{"formula": "NiAgCu5 intermetallic", "sg": "I4mm", "xc": "r2SCAN meta-GGA", "density of states within about 0.4 eV of the Fermi level [states/eV per atom]": 0.512}
{"formula": "RhSrPF", "sg": "P4/nmm", "case": "In_{Rh}, 1/8 substitution", "xc": "r²SCAN+SOC", "density of states within about 0.4 eV of the Fermi level [states/eV per atom]": 0.350}
{"formula": "SrRh2P2", "sg": "I4/mmm", "xc": "TPSS", "density of states within about 0.4 eV of the Fermi level [states/eV per atom]": 0.654}
{"formula": "YCu4 intermetallic", "sg": "I4/mmm", "xc": "DFT (PBEsol)", "density of states within about 0.4 eV of the Fermi level [states/eV per atom]": 0.447}